DFT results

r2SCAN+rVV10 run on (0001) face of beta-Si3N4 bearing 6.0 NH2 and 6.0 NH species per square nanometre, surface N atom (bonded to 2 H and Si, and to Hf of the adsorbate; donating 2 H bonds to N; level with the adsorbate-free surface's top heavy atom) beside intact adsorbed HfI4, θ = 0.67 nm⁻² finished: shortest bond length N-H = 1.04 Å, longest bond length N-H = 1.05 Å, bond length N-Si = 1.82 Å, bond length N-Hf (to the adsorbate) = 2.20 Å, shortest hydrogen-bond length from H to its acceptor (donated to N) = 1.84 Å